through-layer S divacancy on neighbouring sites of the two faces of free-standing single-layer 1T-HfS2; r2SCAN+rVV10 (remark: depends on the cell's size; not checked against measurements); pairing energy (neutral pair from neutral constituents, positive means attraction) -0.25 eV